Simulation summary

Q: What does r2SCAN+rVV10 give for P4132 Ta3Al2C(110) on P63/mmc Pm(0001)?
A: The work per unit area to separate the interface into two free surfaces is 3.19 J m⁻², the shortest distance across the interface is 2.47 angstrom and the contact potential difference Φ(film) − Φ(substrate) is 1.00 eV.

Task: estimate the r2SCAN+rVV10 result for R-3m Bi2Te3(0001) on P63/mmc K3As(10-10).
Answer: work per unit area to separate the interface into two free surfaces 0.398 J m⁻², shortest distance across the interface 3.31 angstrom and interface dipole potential 2.27 eV